DFT results

Calculations on W4Se2STe5 (Cm, no. 8) with rev-vdW-DF2 yield a directionally averaged hole effective mass (harmonic mean) of 1.647 m_e and an energy of mixing ΔE_mix (reference states: W4Se3Te5 and W4S3Te5, both in space group Cm) of 1.538 meV atom⁻¹. With vdW-DF2, we obtain for AlGa3S6 (Cm, no. 8) a directionally averaged hole effective mass (harmonic mean) of 0.707 m_e and an energy of mixing ΔE_mix (reference states: Ga2S3 and Al2S3, both in space group I41md) of 1.509 meV atom⁻¹. Calculations on Ca4MgTe5 (Immm) with DFT-r2SCAN yield a directionally averaged hole effective mass (harmonic mean) of 0.355 m_e, a G_VRH of 26.52 GPa, an E_VRH of 65.59 GPa, a ν (Hill average) of 0.237, a longitudinal acoustic velocity (polycrystalline average) of 4.202 km s⁻¹ and a transverse acoustic velocity v_T in polycrystalline form of 2.468 km s⁻¹. With rVV10, we obtain for a 2D form of NaTaBr6 (C2/m, no. 12) (2L) (remark: doubtful) a directionally averaged hole effective mass (harmonic mean) of 1.800 m_e. With OFR2, we obtain for PoGa2Se4 (I4/m, no. 87) a directionally averaged hole effective mass (harmonic mean) of 0.855 m_e. With r2SCAN+D3(BJ), we obtain for AlIn3Ga6P10 (P1) a directionally averaged hole effective mass (harmonic mean) of 0.277 m_e. With AM05, we obtain for Sr4Zn2Sb3P (Cm, no. 8) a directionally averaged hole effective mass (harmonic mean) of 0.280 m_e. With DFT-r2SCAN, we obtain for CaZnP (C2/m, no. 12) a directionally averaged hole effective mass (harmonic mean) of 0.888 m_e. Calculations on Cd4ZnSe5 (R3m, no. 160) with DFT-r2SCAN yield a directionally averaged hole effective mass (harmonic mean) of 0.253 m_e. Calculations on CsBr2F (P4/mmm, no. 123) with DFT (LDA) (remark: doubtful) yield a directionally averaged hole effective mass (harmonic mean) of 1.741 m_e. With HSEsol, we obtain for Mg2SeTe (P4/mmm) (remark: doubtful) a directionally averaged hole effective mass (harmonic mean) of 0.353 m_e. Calculations on Sb6SSe3Te5 (Cm) with r2SCAN+D3(BJ) (remark: doubtful: the gap is so narrow that the bands may be inverted) yield a directionally averaged hole effective mass (harmonic mean) of 0.199 m_e.